Task: estimate the hybrid DFT (HSE06) result for GdLuScH3O3 (space group Imm2, no. 44).
Answer: maximum on-site magnetic moment 6.84 μ_B, spontaneous magnetization 0.00 T and energy change from FM to the most stable non-FM ordering -1 meV per magnetic atom

Q: What does r2SCAN+U give for Ba2NiPtO6 (space group Fm-3m, no. 225)?
A: The maximum on-site magnetic moment is 1.74 μ_B, the spontaneous magnetization is 0.36 T, the spin polarization ratio at the Fermi energy (absolute value) is 100 % and the energy change from FM to the most stable non-FM ordering is 23 meV per magnetic atom.

Task: estimate the r2SCAN+U result for KMn2FeO6 (space group C2/m, no. 12) (remark: the magnetic order is undecided).
Answer: maximum on-site magnetic moment 3.96 μ_B, spontaneous magnetization 0.08 T and energy change from FM to the most stable non-FM ordering -40 meV per magnetic atom

Q: What does DFT (r2SCAN) give for Fe3PdB2 (space group P-1, no. 2)?
A: The maximum on-site magnetic moment is 3.04 μ_B, the spontaneous magnetization is 1.41 T, the spin polarization ratio at the Fermi energy (absolute value) is 24 % and the energy change from FM to the most stable non-FM ordering is 29 meV per magnetic atom.

Q: What does r2SCAN+U+rVV10 give for NiTcAsO7 (space group P-3, no. 147)?
A: The maximum on-site magnetic moment is 1.70 μ_B, the spontaneous magnetization is 0.00 T and the energy change from FM to the most stable non-FM ordering is -2 meV per magnetic atom.

Task: estimate the DFT (r2SCAN) result for Ni9Cu3O (space group P-31m, no. 162).
Answer: maximum on-site magnetic moment 1.02 μ_B, spontaneous magnetization 0.00 T, spin polarization ratio at the Fermi energy (absolute value) 0.00 % and energy change from FM to the most stable non-FM ordering -15 meV per magnetic atom

Q: What does DFT (r2SCAN) give for Zr3C2Bi3 (space group C2/m)?
A: The maximum on-site magnetic moment is 0.32 μ_B, the spontaneous magnetization is 0.00 T, the spin polarization ratio at the Fermi energy (absolute value) is 0.00 % and the energy change from FM to the most stable non-FM ordering is -21 meV per magnetic atom.

Task: estimate the DFT (r2SCAN) result for NbNi5 (space group F-43m, no. 216) (remark: the magnetic order is undecided).
Answer: maximum on-site magnetic moment 0.22 μ_B, spontaneous magnetization 0.12 T, spin polarization ratio at the Fermi energy (absolute value) 12 % and energy change from FM to the most stable non-FM ordering 0.0 meV per magnetic atom

Q: What does DFT (r2SCAN) give for W31N48 (space group C2, no. 5) (remark: the magnetic order is undecided)?
A: The maximum on-site magnetic moment is 0.08 μ_B, the spontaneous magnetization is 0.02 T and the spin polarization ratio at the Fermi energy (absolute value) is 14 %.

Q: What does r2SCAN+U+rVV10 give for Co2TiO3(TeO3) (space group P-3, no. 147)?
A: The maximum on-site magnetic moment is 2.62 μ_B, the spontaneous magnetization is 0.00 T and the energy change from FM to the most stable non-FM ordering is -3 meV per magnetic atom.

Q: What does r2SCAN+rVV10 give for MnIn14GeTe8Se16 (space group Cm) (remark: the magnetic order is undecided)?
A: The maximum on-site magnetic moment is 4.27 μ_B, the spontaneous magnetization is 0.04 T and the energy change from FM to the most stable non-FM ordering is 0.0 meV per magnetic atom.

Q: What does DFT (r2SCAN) give for NaSr15Ir8Ta8O48 (space group P1, no. 1)?
A: The maximum on-site magnetic moment is 0.36 μ_B, the spontaneous magnetization is 0.00 T and the energy change from FM to the most stable non-FM ordering is -2 meV per magnetic atom.

Q: What does DFT (r2SCAN) give for Ba4Sc3NpO12 (space group Im-3m) (remark: the magnetic order is undecided)?
A: The maximum on-site magnetic moment is 0.89 μ_B, the spontaneous magnetization is 0.07 T and the energy change from FM to the most stable non-FM ordering is 3 meV per magnetic atom.

Q: What does DFT (r2SCAN) give for Ruddlesden–Popper gadolinium titanium oxysulfide?
A: The maximum on-site magnetic moment is 6.91 μ_B, the spontaneous magnetization is 0.00 T and the energy change from FM to the most stable non-FM ordering is -2 meV per magnetic atom.

Q: What does DFT (r2SCAN) give for CoNi4Sb4Te (space group Cmcm)?
A: The maximum on-site magnetic moment is 0.84 μ_B, the spontaneous magnetization is 0.00 T, the spin polarization ratio at the Fermi energy (absolute value) is 0.00 % and the energy change from FM to the most stable non-FM ordering is -11 meV per magnetic atom.

Task: estimate the DFT (r2SCAN) result for Ta2Co3Ir3 (space group Im-3m, no. 229).
Answer: maximum on-site magnetic moment 1.25 μ_B, spontaneous magnetization 0.28 T, spin polarization ratio at the Fermi energy (absolute value) 51 % and energy change from FM to the most stable non-FM ordering 6 meV per magnetic atom

Task: estimate the DFT (r2SCAN) result for AcNi5 (space group P6/mmm).
Answer: maximum on-site magnetic moment 0.50 μ_B, spontaneous magnetization 0.24 T, spin polarization ratio at the Fermi energy (absolute value) 56 % and energy change from FM to the most stable non-FM ordering 25 meV per magnetic atom

Task: estimate the DFT (r2SCAN) result for Th5Pt2In4 (space group Pbam, no. 55) (remark: the magnetic order is undecided).
Answer: maximum on-site magnetic moment 0.14 μ_B, spontaneous magnetization 0.02 T and spin polarization ratio at the Fermi energy (absolute value) 6 %

Task: estimate the DFT (r2SCAN) result for Ni2SeS (space group R3m, no. 160).
Answer: maximum on-site magnetic moment 0.57 μ_B, spontaneous magnetization 0.01 T, spin polarization ratio at the Fermi energy (absolute value) 11 % and energy change from FM to the most stable non-FM ordering -7 meV per magnetic atom

Q: What does DFT (r2SCAN) give for Sc10Mg5B12F3 (space group P31m) (remark: the magnetic order is undecided)?
A: The maximum on-site magnetic moment is 0.06 μ_B, the spontaneous magnetization is 0.01 T and the spin polarization ratio at the Fermi energy (absolute value) is 2 %.

Q: What does hybrid DFT (HSE06) give for CuMg4O5 (space group Pnnm, no. 58)?
A: The maximum on-site magnetic moment is 0.73 μ_B, the spontaneous magnetization is 0.00 T and the energy change from FM to the most stable non-FM ordering is -46 meV per magnetic atom.

Task: estimate the DFT (r2SCAN) result for CaNbF6 (space group R-3m) (remark: the magnetic order is undecided).
Answer: maximum on-site magnetic moment 0.49 μ_B, spontaneous magnetization 0.08 T and energy change from FM to the most stable non-FM ordering 0.0 meV per magnetic atom

Q: What does HSEsol give for GdMg11FeSi11O36 (space group Pm, no. 6) (remark: the magnetic order is undecided)?
A: The maximum on-site magnetic moment is 6.83 μ_B, the spontaneous magnetization is 0.05 T and the energy change from FM to the most stable non-FM ordering is -8 meV per magnetic atom.

Q: What does DFT (r2SCAN) give for Fe5Co6Al (space group Immm, no. 71)?
A: The maximum on-site magnetic moment is 3.10 μ_B, the spontaneous magnetization is 2.10 T, the spin polarization ratio at the Fermi energy (absolute value) is 47 % and the energy change from FM to the most stable non-FM ordering is 194 meV per magnetic atom.

Task: estimate the DFT (r2SCAN) result for TcBe3 (space group P63/mmc, no. 194).
Answer: maximum on-site magnetic moment 0.30 μ_B, spontaneous magnetization 0.12 T, spin polarization ratio at the Fermi energy (absolute value) 12 % and energy change from FM to the most stable non-FM ordering 6 meV per magnetic atom

Task: estimate the DFT (r2SCAN) result for Ni5SnBi (space group Cmcm) (remark: the magnetic order is undecided).
Answer: maximum on-site magnetic moment 0.51 μ_B, spontaneous magnetization 0.13 T, spin polarization ratio at the Fermi energy (absolute value) 47 % and energy change from FM to the most stable non-FM ordering -0.3 meV per magnetic atom

Q: What does r2SCAN+rVV10 give for GdCuHg22Cd8S32 (space group P-42m) (remark: the magnetic order is undecided)?
A: The maximum on-site magnetic moment is 6.97 μ_B, the spontaneous magnetization is 0.05 T and the energy change from FM to the most stable non-FM ordering is 0.0 meV per magnetic atom.

Task: estimate the r2SCANh result for KBa2Nb2MoO9 (space group P-3m1).
Answer: maximum on-site magnetic moment 1.46 μ_B, spontaneous magnetization 0.00 T and energy change from FM to the most stable non-FM ordering -118 meV per magnetic atom

Q: What does DFT (r2SCAN) give for Ta4Co8Ga3Al (space group I4/mmm, no. 139)?
A: The maximum on-site magnetic moment is 1.16 μ_B, the spontaneous magnetization is 0.45 T, the spin polarization ratio at the Fermi energy (absolute value) is 100 % and the energy change from FM to the most stable non-FM ordering is 131 meV per magnetic atom.

Task: estimate the DFT (r2SCAN) result for ScRu4Ga4 (space group I4mm, no. 107) (remark: the magnetic order is undecided).
Answer: maximum on-site magnetic moment 0.25 μ_B, spontaneous magnetization 0.05 T, spin polarization ratio at the Fermi energy (absolute value) 36 % and energy change from FM to the most stable non-FM ordering 0.0 meV per magnetic atom

Q: What does DFT (r2SCAN) give for Gd2O3 (space group P63mc)?
A: The maximum on-site magnetic moment is 6.84 μ_B, the spontaneous magnetization is 0.00 T and the energy change from FM to the most stable non-FM ordering is -5 meV per magnetic atom.

Task: estimate the DFT (r2SCAN) result for low-temperature Mn4Al11.
Answer: maximum on-site magnetic moment 2.62 μ_B, spontaneous magnetization 0.12 T and spin polarization ratio at the Fermi energy (absolute value) 9 %